TPSS gives HfPt<sub>2</sub>S<sub>2</sub>Se<sub>4</sub> (#164) (remark: doubtful: it includes the strain energy of another functional's geometry) a heat of formation of -0.75 eV per atom.
rMS-RPBEl predicts that CoPtPd2Si5 (P3m1) has a density of states within about 0.2 eV of the Fermi energy of 0.359 states/eV per atom.
SevenNet-l3i5 (machine-learned potential) predicts that SrTaO3 (I4/mcm) has a cell volume per atom of 13.4 Å³/atom.
r²SCAN+SOC predicts that La<sub>3</sub>Au<sub>2</sub> (#167) has a heat of formation of -0.66 eV per atom.